According to LAK on r2SCAN geometries, an In atom (bonded to 6 O; to 5 O without the defect; 3.61 Å from the defect) at an O vacancy holding one H (charge -1; as H on metal; the missing O was bonded to 3 Ga; nearest metals Ga at 1.6 Å, Ga at 1.8 Å, Ga at 2.5 Å, Ga at 3.4 Å and Ga at 3.6 Å) in non-crystalline In-Ga oxide of metal composition In:Ga = 1:5 (remark: such values missed their lab check, which had only other elements; a learned potential made the glass; metals trap two of the electrons, and in HSE06 such forms are almost never as stable as charge +1) has a quadrupole coupling C_Q of ¹¹⁵In of 190 MHz.
According to harmonic transition-state theory on RPBE//rev-vdW-DF2, SiBrCl2* → SiBrCl* + Cl* on the Sc/Si-terminated ScSi(010) surface (lattice constants c < a < b) (remark: the barrier may be too low, as DFT didn't follow the whole path) has a log10 of the forward rate constant in s⁻¹ (200 °C) of 11.5, a log10 of the forward rate constant in s⁻¹ (300 °C) of 11.6, a log10 of the forward rate constant in s⁻¹ (400 °C) of 11.8 and a log10 of the backward rate constant in s⁻¹ (300 °C, per site at unit coverages) of 1.4.
According to LAK with a full core hole on r2SCAN geometries, an O atom (neighbours Zn at 2.01 Å (which has 4 O), Zn at 2.03 Å (4 O), In at 2.21 Å (6 O), In at 2.23 Å (5 O)) in non-crystalline In-Zn oxide of metal composition In:Zn = 1:2 (quenched, defect-free, sample ID 2, 1 eV broadening applied, energy calibrant: measured ZnO peak) (remark: not checked against measurements; a learned potential made the glass) has a peak cross-section of the O K-edge absorption (1st of 3 peaks) of 1.02 Mb, a peak cross-section of the O K-edge absorption (2nd of 3 peaks) of 0.64 Mb and a peak cross-section of the O K-edge absorption (3rd of 3 peaks) of 0.46 Mb.
At the PBEsol on r2SCAN+rVV10 geometries level, an unsupported (001) nanosheet comprising 6 cationic layers of m-Hf0.5Zr0.5O2 (P21/c) (planes alternating Hf and Zr, 2×1 in-plane supercell, unpassivated, 2 Sm substituting Hf plus 1 O vacancy per 53 Å² surface cell, dopants mid-film) (remark: not checked against measurements; includes a rearrangement of a face; its sign can depend on which middle layer the dopants took) shows a change on doping in the vacuum-level step (face with the higher vacuum level before doping minus face with the lower vacuum level before doping) of -0.53 eV.
According to r2SCAN+rVV10, a non-bridging O bonded to one Hf near the a-HfO2/1L WSe2 interface (1.3 Å into the amorphous HfO2 from interface 1, Fermi level at the VBM of monolayer WSe2, against H2 molecules) (remark: one site in one model; includes a wider rearrangement of the stack; not checked against measurements) has a formation energy from the H-passivated site (charge +1) of 2.98 eV.
At the harmonic transition-state theory on rev-vdW-DF2 level, H transfer from adsorbed HCOOH to adsorbed acac, giving Hacac* + HCOO*, on Cu(111) (Hacac: acetylacetone (enol), acac: acetylacetonate) (remark: this method missed its lab check on barriers; no saddle, as the path falls straight to the products) shows a log10 of the forward rate constant in s⁻¹ (200 °C, per site at unit coverages) of 11.4, a log10 of the forward rate constant in s⁻¹ (300 °C, per site at unit coverages) of 11.2, a log10 of the forward rate constant in s⁻¹ (400 °C, per site at unit coverages) of 11.0 and a log10 of the backward rate constant in s⁻¹ (300 °C, per site at unit coverages) of 7.2.
At the ωB97M-V//ωB97X-D3(BJ) level, gaseous WO3 (name: tungsten trioxide) shows an adiabatic electron affinity of 3.60 eV.
According to optB88-vdW//rev-vdW-DF2, SiH4* dissociating to SiH3* + H* on Ni/Si-terminated NiSi(111) at 1.9 Me-amd/nm² (1.54 nm² cell, Me-amd: N,N'-dimethylacetamidinate) (remark: the same calculation in rev-vdW-DF2 missed its lab check on clean surfaces' barriers; an adsorbed state may be short-lived; the search may have missed a lower arrangement of the layer) has an activation barrier from the adsorbed reactant of 0.54 eV.
At the level of a mean-field microkinetic model on rev-vdW-DF2 (worse than guessing on published processes), thermal ALD of IrSi on Si-terminated IrSi(011) (axes b < a < c) from IrH(PF3)4, then SiH3N(CH3)2 (doses: 10 Pa for 2 s then 100 Pa for 10 s, with 5 s purges) (remark: this model missed its lab check; growth from the precursor alone may be false; saturation is unsure, as dense layers rebuild the surface; no growth of IrSi; that may be false, as this functional puts deposition too far uphill; not yet steady) shows a net Ir growth per cycle (400 °C) of 0.016 atoms/nm² and a net Si growth per cycle (400 °C) of 0.027 atoms/nm².
At the r2SCAN-D4/SMD//B3LYP-D4 level, the cleavage of the Al–As bond by HCl in water for the AlCl2(H2O)-AsH2 cluster model of AlAs (1 mol dm⁻³ preassociated etchant, 3 further water molecules treated explicitly, direct adduct-free route, not the lowest-lying one located) (remark: this method missed its lab check; the metal has fewer neighbors than in many solids, so may react far more easily than its film; the metal may hold too few waters; ωB97M-V's barriers on metals are below measured ones) shows a Gibbs energy barrier at 25 °C (largest rise from the reactants or any minimum reached first) of 54.0 kJ/mol.
At the RPBE//rev-vdW-DF2 level, the step ZrBr* → Zr* + Br* on ZrSi2(021) (Si termination, axes c < a < b) (remark: this method puts whole depositions too far uphill) shows a reaction energy (each species adsorbed separately) of 0.82 eV.
At the r2SCAN on r2SCAN+rVV10 geometries level, one NO molecule in non-crystalline SiBCN with 8 atom % H (represented by Si28B24N54C8H10) (lowest-energy solute site in one amorphous cell, centred 2.88 Å from the nearest atom of the solute-free host, minimum solute–host separation r(N–N) = 2.73 Å) (remark: not checked against measurements; the glass is a bond-switching model; bonds of the glass change; the search can miss sites where the gas takes an electron or reacts; for the intact gas, which may also react with the glass; counted from a lower form of the glass) shows a solution energy (from the free gas, negative if bound) of -0.21 eV.